Simulation summary

HgP₂ (P-3m1) was studied in r2SCAN+rVV10, where its first-neighbor distance r(P–P) equals 2.25 angstrom and its first-neighbor distance r(Hg–Hg) equals 3.26 angstrom.
Na₃PaGe₂Se₆ (C2/m) was studied in r2SCAN+rVV10 shifted to the HSE06 gap, where its calculated absorption onset relative to the band gap equals 0.34 eV, its direct absorption onset at α = 10 μm⁻¹ equals 2.68 eV, its direct contribution to the absorption coefficient at 589 nm equals 0.054 per μm and its limiting efficiency of a 0.5-micrometre-thick solar cell based on the direct absorption spectrum equals 14.1 %.
Within r2SCAN, ScNi₂B₂C (I4/mmm) is found to have a volume-specific absorption cross-section σ_abs/V of a small sphere in H₂O (400–700 nm) of 17 μm²/μm³ and a volume-specific absorption cross-section σ_abs/V of a small sphere in H₂O (700–1350 nm) of 5.5 μm²/μm³.
PaPuZr₂N₄ (P2/m) was studied in r2SCAN, where its atomic volume equals 13.5 A^3/atom.
Within r2SCAN+rVV10, LiTcO₄·3H₂O (P6₃mc) is found to have a Tc NQCC (absolute value) of 2.15 MHz, a highest NQR transition frequency for Tc of 0.359 MHz, a principal EFG component V_zz at the H site of 3.80 ×10²¹ V/m², a η_Q(H) of 0.12, a H NQCC (absolute value) of 0.262 MHz and a highest NQR transition frequency for H of 0.205 MHz.
CsCu₂Mn₃Te₆ (C2/m) was studied in r2SCAN+rVV10, where its occupation n_5p per Cs atom equals 6.0, its occupied Cs 5p band centre relative to E_F equals -9.27 eV, its occupation n_3d per Cu atom equals 9.8, its occupied Cu 3d band centre relative to E_F equals -2.86 eV, its occupation n_3d per Mn atom equals 5.4 and its occupied Mn 3d band centre relative to E_F equals -3.61 eV.
Within r2SCAN, Ca₈PdAg₂ (C2/m) is found to have a N_3d(E_F) of Ca in states/(eV·Ca atom) of 0.72, a N_4d(E_F) of Pd in states/(eV·Pd atom) of 0.094 and a N_4d(E_F) of Ag in states/(eV·Ag atom) of 0.034.
Within r2SCAN, Y₁₂Co₆Au (Im-3) is found to have a magnitude of m_s(Co) with SOC of 0.91 μB, a magnitude of m_s(Au) with SOC of 0.13 μB and a net spin magnetisation including spin-orbit coupling of 0.56 μB per formula unit.
Within r2SCAN, Ti₂CuZn₃ (Fmmm) is found to have an occupation n_3d per Ti atom of 3.2, an occupied Ti 3d band centre relative to E_F of -1.59 eV, an occupation n_3d per Cu atom of 9.7, an occupied Cu 3d band centre relative to E_F of -3.31 eV, an occupation n_3d per Zn atom of 9.9 and an occupied Zn 3d band centre relative to E_F of -7.42 eV.
BaSr₂GaO₄F (I4/mcm) was studied in r2SCAN, where its Bader volume averaged over Ba sites equals 22.9 Å3, its Bader volume averaged over Sr sites equals 15.6 Å3, its Bader volume averaged over Ga sites equals 9.0 Å3, its Bader volume averaged over O sites equals 15.0 Å3 and its Bader volume averaged over F sites equals 13.0 Å3.
Within r2SCAN, Sr₃La₄O₉ (R3) is found to have a slope of E_g versus pressure of 21.5 meV/GPa, a calculated band gap volume deformation potential of -2.08 eV, a calculated derivative of the smallest direct gap with respect to ln V of -2.08 eV and a bulk modulus B of 97.0 GPa.
Within r2SCAN+rVV10, RbTlCdBr₆ (P312) is found to have an electron effective mass in the ab plane of 0.84 mₑ and an electron effective mass along [001] of 0.80 mₑ.
Within r2SCAN+rVV10, BaAgPuTe₃ (Cmcm) is found to have a magnetization of 0.30 T.
Within r2SCAN, La₅Re₂O₁₂ (C2/m) is found to have a Bader volume averaged over La sites of 18.9 Å3, a Bader volume averaged over Re sites of 10.6 Å3 and a Bader volume averaged over O sites of 14.4 Å3.
Within r2SCAN, BiAlO₄ (Cmmm) is found to have an a-axis hole effective mass of 1.2 mₑ, an effective hole mass parallel to b of 1.7 mₑ and a c-axis hole effective mass of 1.8 mₑ.
Cr₄ZnGeN₂ (P-6m2) was studied in r2SCAN, where its Ge NQCC (absolute value) equals 76.4 MHz, its highest NQR transition frequency for Ge equals 12.7 MHz, its principal EFG component V_zz at the N site equals -0.59 ×10²¹ V/m², its η_Q(N) equals 0.83, its N NQCC (absolute value) equals 0.293 MHz and its highest NQR transition frequency for N equals 0.281 MHz.
Within r2SCAN, the 121Sb Mössbauer spectrum of Sr2Pd4GaSb3 (P-4m2) is found to have an average Mössbauer isomer shift (IS) referenced to InSb of 1.19 mm/s.
Within r2SCAN, Ag₅Au₂Sn (Pbam) is found to have a bare conduction-electron plasma energy E_p of 6.38 eV, a lowest unscreened intraband plasma energy over electric-field directions of 6.11 eV, a localized surface plasmon resonance quality factor −ε_1/ε_2 at 633 nm of 1.4, a solar absorptance α_s (opaque) of 20 %, a visible light transmittance of a 10 nm film of 30 % and a hyperbolic bandwidth of 0.00 eV.
YbAl₂C₂ (P-3m1) was studied in r2SCAN, where its site-projected magnetic moment of Yb equals 0.18 μB.
Within r2SCAN, Ti₅GeSb₃ (P6₃/mcm) is found to have a bare conduction-electron plasma energy E_p of 2.35 eV, a lowest unscreened intraband plasma energy over electric-field directions of 2.15 eV, a lowest bulk plasmon energy of 17.99 eV, a solar absorptance α_s (opaque) of 45 %, a visible light transmittance of a 10 nm film of 29 % and a hyperbolic bandwidth of 0.00 eV.
Ni5SiS2 (I4/mmm) was studied in HSE06, where its largest sphere-integrated Ni moment magnitude equals 0.67 μB.
BaCa₈ (I4/mmm) was studied in r2SCAN, where its occupation n_5p per Ba atom equals 6.0 and its occupied Ba 5p band centre relative to E_F equals -14.35 eV.
Within r2SCAN, Sr₂PdGa₅ (Cmcm) is found to have a real part of the dielectric function at 633 nm of -2.1 and an imaginary part of the relative permittivity at 633 nm of 22.
Within r2SCAN, La₂FeIr₃P₄ (P-4m2) is found to have a heat of formation of -1.07 eV per atom.